Computed values

one N atom replacing one O atom in amorphous In-Ga-Zn oxide (In:Ga:Zn atomic ratio 1:2:1), O site, original bond lengths 1.86 Å (Ga), 2.06 Å (In), 2.16 Å (In) by DFT-HSE06 (remark: a learned potential made the glass; not checked against measurements, and a related check on crystals missed; one site in one model; may include the glass's own relaxation) → trap level Et − Ev (+1/-1) 1.81 eV
NiSi2 in Fm-3m, free-standing 0.62 nm thick (111) film, 6 atomic layers, both faces Si-terminated and cut 0.78 Å above the next Ni layer, with 8 N atoms/nm² adsorbed in an ordered layer on the top face, 300 K, current along [1-21] by RPBE on rescaled r2SCAN geometries (remark: not checked against measurements) → ballistic conductance per unit width G/W 4.34 G₀/nm, Sharvin conductance per unit area 0.532 ×10¹⁵ S/m², ballistic G/A as a fraction of the bulk value 0.857, bulk-normalized conductivity (CRTA, same τ as bulk) 0.637
aqueous conversion of [SbCl4(H2O)]⁻ (square pyramidal, singlet) to [SbCl4]⁻ (seesaw, singlet), liquid water as the balancing species by ωB97M-V/SMD//B3LYP-D4 with 12 explicit outer waters and a learned potential's vibrations (remark: not checked against measurements; unsure by about 10 kJ/mol) → standard Gibbs free energy change at 25 °C 8.0 kJ/mol
gaseous Cu(acac)2⁺, triplet, cation of: bis(acetylacetonato)copper by ωB97X-D3(BJ) (remark: a ground state's spin is unsure) → shortest center-to-ligand Cu-O distance 1.860 Å, maximum centre-to-ligand Cu–O distance 2.020 Å, O-Cu-O bond angle (min.) 87 deg, θ_max(O–Cu–O) 175 deg